Simulation summary

Task: estimate the rSCAN result for Ga4AsSb3 (P3m1).
Answer: calculated electronic band gap 0.00 eV
When GaAs0.25Sb0.75 (alloy, F-43m) is measured, the band gap is 0.68 eV (polycrystal, 300 K, optical).